Simulation summary

a Si dangling bond (backed by three N) near the interface of Si3N4 on the polar faces of Al0.25Ga0.75N, 5.1 Å into the amorphous Si3N4 from interface 2, the N face, (000-1), of Al0.25Ga0.75N against Si3N4, total charge 0, reaction: Si• + NH3 → Si-NH2 + H; LC-ωPBE + transition-state theory with a kT/h prefactor (remark: one path at one site in one model; the bonds that change differ from those named; an end point may not be fully relaxed; not checked against measurements); common logarithm of the zero-point-corrected back-reaction rate in s⁻¹ at 125 °C 6.8; common logarithm of the zero-point-corrected back-reaction rate in s⁻¹ at 400 °C 9.5
As₂Se₃ with an amorphous structure, reaction As-Se + HF → As-F + H-Se of one molecule with one As-Se bond, product state, one 2.43 Å As–Se bond chosen for a low-energy product, attacked As bonded to 3 Se, leaving Se bonded to 2 As at 88° to the reacting bond; r²SCAN+rVV10 (remark: a learned potential made the glass); Bader atomic charge Q of the attacked arsenic centre 1.02 e; net atomic charge of the leaving Se from Bader analysis -0.13 e; q_Bader(F of the molecule) -0.71 e; partial charge (Bader) on the transferred H 0.01 e